Simulation summary

When the Zr2HfN3(001) surface (space group Immm) (19.3 Å thick film) is calculated with DFT (PBE) (remark: doubtful: it includes the strain energy of another functional's geometry), the surface energy is 2.5 J/m2.

We ran DFT (r2SCAN) on the point defect In_Zn in zinc-blende ZnS (1/16 substitution) and found that its theoretical widest gap near the Fermi level is 2.049 eV and its theoretical gap between filled and empty levels is 0.000 eV. When undoped ZnS (zinc blende, F-43m) is measured, the band gap is 3.68 eV (direct, bulk).

We ran DFT (PBEsol) on the ordered Sr0.5Ca0.5TiO3(100) surface (space group I-42m) (5.4 Å thick film) and found that its ionization energy is 5.7 eV.

We ran DFT (PBE) on the point defect Co_Ti in O3-TiNaO2 (1/7 substitution) and found that its density of states within about 0.4 eV of the Fermi level is 0.307 states/eV per atom.

We ran DFT-LDA on a 2D slab of beta-indium monoselenide (2L) and found that its ionization energy is 5.7 eV.

When the Au4Mn(110) surface (space group I4/m) (9.1 Å thick film) is calculated with DFT-LDA, the work function is 5.1 eV.

When the CoIn(110) surface (space group Pm-3m) (4.3 Å thick film) is calculated with DFT (PBEsol), the work function is 4.4 eV.

We ran PBE+D3(BJ) on a sheet of AuAlSe2 (space group Pmn21) (1 layer) (remark: doubtful) and found that its ionization energy is 5.2 eV.

We ran PBE+D2 on N substituting for C (site 3 of 5) in SnSi4C5 (space group R3m) (6.67% N) (remark: doubtful) and found that its net spin moment of the cell is 0.250 μB and its largest spin moment on one atom is 0.015 μB.

We ran rSCAN on the point defect Cd_Te^{0} in cadmium telluride (CdTe) (32-atom simulation cell) (remark: doubtful) and found that its net spin moment of the cell is 2 μB.

We ran PBE0@PBE on the triclinic ruthenium tetraphosphide(001) surface (11.7 Å thick film) (remark: doubtful: the step to a band edge, which was taken from another method's bands, may not hold here) and found that its ionization energy is 5.7 eV.

When the PbSnSeTe(100) surface (space group P4/nmm) (8.8 Å thick film) is calculated with LAK, the theoretical band gap is 0.8 eV.

We ran DFT-LDA on the point defect H_i^{0} in silicon carbide (SiC) (space group P3m1) (40-atom simulation cell, with respect to the elemental phases) (remark: doubtful: it includes the strain energy of another functional's geometry) and found that its defect formation energy is 2.6 eV.

When InGa2AlAs4 (space group Cm) is calculated with HSEsol, the theoretical band gap is 0.8 eV.

We ran PET-OMat-S (machine-learned potential) on the MnP-type zirconium monotelluride(010) surface (3.8 Å thick film) and found that its surface energy is 0.7 J/m2.

When AlScYLaO6 (space group R3) is calculated with SevenNet-l3i5 (machine-learned potential), the volume is 12 Å³/atom.

When the CrTiO4(100) surface (space group Pmn2_1) (7.3 Å thick film) is calculated with DFT (r2SCAN), the net moment is 0.3 μB/atom.

When the In4Au(100) surface (space group C2/m) (6.1 Å thick film) is calculated with DFT (PBEsol), the mean distance to the nearest neighbour is 2.821 Å, the distance between the film's outermost nuclei is 4.851 Å and the shortest distance between two atoms is 2.726 Å.

When a 2D slab of α-germanium monosulfide (2L) is calculated with rev-vdW-DF2 (remark: doubtful), the hole mass (harmonic mean over directions) is 1.390 m_e.

When the point defect V_Si^{0} in ordered Ge1.5Si1.5N4 (space group R3) (28-atom simulation cell) is calculated with DFT (PBEsol), the mean outward shift of the defect site's first shell of neighbours is 0.152 Å and the largest shift of a host atom is 0.280 Å.

When the point defect v_Si^{0} in hexagonal pentavanadium trisilicide (32-atom simulation cell) is calculated with DFT (PBE), the density of states within about 0.4 eV of the Fermi level is 0.912 states/eV per atom.

When HfZrN2 (space group P4/mmm) is calculated with DFT (PBE), the density of states within about 0.2 eV of the Fermi level is 0.321 states/eV per atom and the mean Fermi velocity is 9.789 10⁵ m/s.

We ran hybrid DFT (HSE06) on LiSiNO (space group Pca2_1) and found that its theoretical widest gap near the Fermi level is 6.895 eV and its theoretical gap between filled and empty levels is 6.895 eV.

We ran DFT-LDA on 1T-tin(IV) selenide (space group P-3m1) and found that its theoretical smallest direct gap is 0.644 eV. As measured, it has a smallest direct gap of 1.62 eV (CdI2 type, single crystal, 300 K, forbidden direct transitions, optical absorption edge).